First-principles data

Task: estimate the DFT (r2SCAN) result for the recoil ejection of O from the surface of aminated monoclinic HfO₂(001) with 3.8 bridging NH₂ and 3.8 bridging OH per nm² (outward normal impulse on the oxygen atom, bound to the surface via 3 hafnium neighbors and recessed 2.63 Å from the highest atom, 1.06 nm² simulation cell at 0 K).
Answer: pre-kick mean O-Hf bond length to the surface 2.11 Å, initial Bader charge of the O recoil atom -1.31 e and mean Bader charge on the bonded Hf neighbors before the kick 2.60 e